{"compound": "diamond(111), with one H on each top C atom", "system": "Hf atom (in Cl3Hf; bonded to 3 Cl, and to C of the surface) of the adsorbed product of the step C-H* + HfCl4 → C-HfCl3* + HCl, coverage 1.14 per nm²", "method": "r2SCAN+rVV10", "remark": "the product may have lower forms", "bond length Hf-Cl [Å]": 2.32, "bond length Hf-C (to the surface) [Å]": 2.31, "height above the adsorbate-free surface's top heavy atom [Å]": 2.4}